Computed values

[r2SCAN+rVV10] VS (space group P63/mmc): maximum on-site magnetic moment = 2.19 μ_B, magnetization = 0.00 T, ferromagnetic stabilization energy relative to the lowest competing magnetic order = -364 meV per magnetic atom
[ensemble Monte Carlo (on r2SCAN's valleys corrected by HSE06)] KInP2 (space group P2_1) (remark: with couplings borrowed from higher states): electron drift velocity at 100 kV/cm = 0.61 10⁷ cm/s
[r2SCAN+rVV10] W3O6(P2O7) (space group Amm2): net transport spin polarization along the majority-spin direction = 0.00 %, rms Fermi velocity = 5.23 10⁵ m/s, min. plasma freq. over all directions = 0.47 eV, ρλ product = 40.5 10⁻¹⁶ Ω m², resistivity × electron MFP, best axis = 14.6 10⁻¹⁶ Ω m², ρ × λ (worst-case axis) = 364.9 10⁻¹⁶ Ω m²
[r2SCAN] Sc2Hf5N8 (space group Immm): difference in reflectivity between polarization directions at a wavelength of 633 nm = 13 points, mean imaginary relative permittivity ε″ due to interband transitions in the 800–2500 nm range = 0.1, mean absorption cross section per unit volume of a small sphere in water at wavelengths from 700 to 1350 nm = 27.9 μm² per μm³, mean absorption cross section per unit volume of a small sphere in water at wavelengths from 400 to 700 nm = 8.0 μm² per μm³
[r2SCAN] ZrNb2C3 (space group I4/mmm): atomic volume = 12 Å^3/atom
[r2SCAN+rVV10] AuIn3Te5 (space group R3), temperature: 300: largest principal value of the r2SCAN BTE lattice thermal conductivity tensor at 300 K = 0.32 W m-1 K-1, isotropic average of the lattice thermal conductivity tensor at 300 K without isotopic disorder (phonon Boltzmann equation, r2SCAN meta-GGA) = 0.31 W m-1 K-1, four-phonon scattering rate of heat-carrying phonons normalized to their total rate at 300 K (Boltzmann equation, r2SCAN functional) = 14.6 %, phonon MFP at 50% of cumulative κL at 300 K from the Boltzmann transport equation with r2SCAN = 38.3 nm, r2SCAN phonon thermal conductivity in the a direction at 300 K from Boltzmann transport theory = 0.31 W m-1 K-1, lattice thermal cond. κ_latt ∥ b (T = 300 K, r2SCAN, Boltzmann eq.) = 0.31 W m-1 K-1
[the bands' velocities (r2SCAN, with PBEsol's spin-orbit correction)] In4Te2Se3 (space group P-3m1), spin-orbit: if heavy: plasma frequency (r2SCAN, with any SOC correction) = 3.59 eV
[r2SCAN+U] Pb2ZnCoGe2O8 (space group P3): atomic volume = 15 Å^3/atom
[r2SCAN] Ba5B4O10F2 (space group C2/c): ρ_calc = 4.87 g/cc, energy relative to competing phases = 0 meV per atom, cohesive energy (E_coh) = 6.26 eV/atom
[r2SCANh] Zn3Zr2TiN6 (space group P31m): E_form = -1.1 eV/atom
[r2SCAN] Li3Mn4CoNi4Si4 (space group P-43m): ρ_calc = 5.80 g/cc, energy relative to competing phases = 40 meV per atom, cohesive energy (E_coh) = 4.13 eV/atom, electronic DOS g(EF) = 0.16 per eV per atom
[r2SCAN] Ca2HfO4 (space group Pbam), (111) facet: ionization potential = 4.9 eV